compound; symmetry; case; functional; remark; result
cubic aluminium phosphide; -; -; PBE+D3(BJ); -; harmonic average of the effective mass of holes over crystal directions 0.352 m_0
La₂YTaO₇ (lanthanum yttrium tantalum oxide); Cmmm; -; RPBE; -; harmonic average of the effective mass of holes over crystal directions 2.132 m_0
NaGeNO; Pca21; -; DFT-PBE; doubtful; harmonic average of the effective mass of holes over crystal directions 3.040 m_0
LiLaTi₂O₆ (lithium lanthanum titanium oxide); I4̄2m; pressure: 3 GPa; DFT-PBEsol; doubtful; harmonic average of the effective mass of holes over crystal directions 2.441 m_0
Cu2InGaO4; P2/m; -; DFT-PBEsol; doubtful; harmonic average of the effective mass of holes over crystal directions 1.105 m_0
rock-salt sodium iodide; -; under biaxial strain of +0.5% in the (111) plane; DFT-PBE; -; "harmonic average of the effective mass of holes over crystal directions 0.846 m_0; ΔE vs. the undeformed cell 0.147 meV/atom; average in-plane stress (tensile positive) 0.132 GPa"
MoW3S8; Imm2; -2% biaxial strain in the (010) plane; r2SCAN+rVV10; -; "harmonic average of the effective mass of holes over crystal directions 0.786 m_0; ΔE vs. the undeformed cell 14.60 meV/atom; average in-plane stress (tensile positive) -6.591 GPa"
YNbO4; Imm2; -; revPBE; doubtful; harmonic average of the effective mass of holes over crystal directions 4.808 m_0